First-principles data

We ran rev-vdW-DF2//r²SCAN+rVV10 on the reaction MoO2(acac)2 → C10H13MoO6* + H* (by C-H scission; MoO2(acac)2 = bis(acetylacetonato)dioxomolybdenum) at a full inhibitor layer of acetylacetone (enol) (bound by Hacac → C5H7O2* + ½ H2; 2.7 per nm²), less one molecule per cell, on clean W(110) surface (1.48 nm² supercell) (remark: not checked against measurements) and found that its transition-state energy (relative to the separated reactants) is -3.61 eV, its activation barrier (from the adsorbed state) is 0.50 eV, its shift of the transition-state energy by the inhibitor (inhibited less uninhibited surface, each at its best site) is 1.81 eV and its reaction energy (from the separated reactants to the adsorbed products) is -4.15 eV.
We ran ωB97M-V//r²SCAN+rVV10 on the reaction Hf(NMe2)4 → HfC8H24N4(H)* (in which the surface's O-H bond parts, with what it took from the surface in brackets; Hf(NMe2)4 = tetrakis(dimethylamido)hafnium) at a full inhibitor layer of (dimethylamino)dimethyl(3,3,3-trifluoropropyl)silane (bound by SiMe2(C2H4CF3)(NMe2) + H* → SiC5H10F3* + C2H7N; 1.7 per nm²) on amorphous HfO$_{2}$ surface with an OH density of 6.7 nm⁻² (1.19 nm² supercell) (remark: not checked against measurements; one patch of a glass that a learned potential made) and found that its transition-state energy (relative to the separated reactants) is -0.13 eV and its activation barrier (from the adsorbed state) is 0.77 eV.
We ran r²SCAN+rVV10 on the reaction TaCl5 → TaCl4* + Cl* at a full inhibitor layer of (dimethylamino)trimethylsilane (bound by SiMe3(NMe2) → SiC5H14N* + ½ H2; 1.9 per nm²), less one molecule per cell, on clean Ru(0001) surface (1.57 nm² supercell) (remark: not checked against measurements; an unconfirmed saddle) and found that its transition-state energy (relative to the separated reactants) is -4.07 eV, its activation barrier (from the adsorbed state) is 0.24 eV and its shift of the transition-state energy by the inhibitor (inhibited less uninhibited surface, each at its best site) is -0.12 eV.
We ran optB88-vdW//r²SCAN+rVV10 on the reaction HfCl4 → HfCl3* + Cl* at a full inhibitor layer of benzoic acid (bound by PhCOOH → C7H5O2* + ½ H2; 5.4 per nm²) on clean Cu(111) surface (1.48 nm² supercell) (remark: not checked against measurements; an inhibitor lifts off the surface, over an unknown barrier; includes a rearrangement of the surface; the inhibitors move aside, over an unknown barrier; the top may be a constrained point on the way into the layer) and found that its transition-state energy (relative to the separated reactants) is 1.50 eV and its shift of the transition-state energy by the inhibitor (inhibited less uninhibited surface, each at its best site) is 2.20 eV.
When the reaction [C6H5N]H* + Mn(iPr-amd)2 → [C6H5N]Mn(iPr-amd)* + HiPr-amd (Mn(iPr-amd)2 = bis(N,N'-diisopropylacetamidinato)manganese) at a full inhibitor layer of aniline (bound by aniline → C6H6N* + ½ H2; 4.5 per nm²) on bare TiN(100) (1.78 nm² cell) is calculated with optB88-vdW//r²SCAN+rVV10 (remark: not checked against measurements; a structure isn't fully relaxed; from a constrained structure, not a true saddle), the transition-state energy (relative to the separated reactants) is 4.31 eV and the activation barrier (from the adsorbed state) is 5.30 eV.
We ran rev-vdW-DF2//r²SCAN+rVV10 on the reaction O-H* + Al(iBu)3 → O-Al(iBu)2* + isobutane (Al(iBu)3 = triisobutylaluminium) at a full inhibitor layer of (dimethylamino)trimethylsilane (bound by SiMe3(NMe2) + H* → SiC3H9* + C2H7N; 2.8 per nm²), less one molecule per cell, on amorphous SiO$_{2}$ surface with an OH density of 4.1 nm⁻² (1.45 nm² supercell) (remark: not checked against measurements; one patch of a glass that a learned potential made; the slab has a lower form) and found that its transition-state energy (relative to the separated reactants) is -0.21 eV, its activation barrier (from the adsorbed state) is 0.68 eV, its shift of the transition-state energy by the inhibitor (inhibited less uninhibited surface, each at its best site) is 0.72 eV, its reaction energy (from the separated reactants to the adsorbed products) is -2.53 eV and its reaction energy (from the separated reactants to the separated products) is -2.20 eV.